According to B3LYP, Ti4O7 in P-1 has a Ti spin magnetic moment ms of 0.66 μ_B.